With DFT-r2SCAN, we obtain for orthorhombic Ti₂TaVS₈ (Cmm2) a mean density of states in a window of roughly ±0.4 eV centred on E_F of 0.368 states/eV per atom, a spin polarization near E_F of 66.22 % and a largest local spin magnetic moment μ_spin of 1.409 Bohr magnetons.

With DFT (LDA), we obtain for monoclinic Ti₄GeSi₇ (C2) a mean density of states in a window of roughly ±0.4 eV centred on E_F of 0.354 states/eV per atom.

With rev-vdW-DF2, we obtain for trigonal Ge₃Ti₅C₅Sn₃ (P3m1) a mean density of states in a window of roughly ±0.4 eV centred on E_F of 0.545 states/eV per atom.

With DFT-r2SCAN, we obtain for cubic Hf₄Co₇Ge₆ (Im3̄m) (biaxially strained by +2.4% in the (110) plane, cell otherwise fixed) (remark: doubtful: the average over energy may be far from the value at the Fermi level itself, and can even change the other way) a mean density of states in a window of roughly ±0.4 eV centred on E_F of 0.424 states/eV per atom.

Calculations on trigonal NbMoN₂ (P3m1) (in the unit cell of HfMoN₂) with DFT-PBEsol yield a mean density of states in a window of roughly ±0.4 eV centred on E_F of 0.418 states/eV per atom.

With DFT (LDA), we obtain for rhombohedral Mn₃PO₇ (R3m) a mean density of states in a window of roughly ±0.4 eV centred on E_F of 0.325 states/eV per atom, a spin polarization near E_F of 95.05 % and a largest local spin magnetic moment μ_spin of 3.846 Bohr magnetons.

With WC, we obtain for Nb2CN (Cmmm) (Cmmm order) a mean density of states in a window of roughly ±0.4 eV centred on E_F of 0.398 states/eV per atom.

Calculations on hexagonal CoPdSi (P6̄2m) (spin polarisation off) with DFT-r2SCAN yield a mean density of states in a window of roughly ±0.4 eV centred on E_F of 0.840 states/eV per atom.